First-principles data

compound	space group	case	theory	remark	log10 of the vacancy-to-host-atom ratio at which half of the phosphorus is trapped at 100 °C	log10 of the vacancy-to-host-atom ratio at which half of the phosphorus is trapped at 400 °C	log10 of the vacancy-to-host-atom ratio at which half of the phosphorus is trapped at 800 °C
cubic AlOs	Pm-3m	V_Al–P complex	PBEsol on rescaled r2SCAN geometries	not checked against measurements; the lone vacancy reconstructs, with one Os atom moved from its own site to a site of Al	-89.8	-49.7	-31.1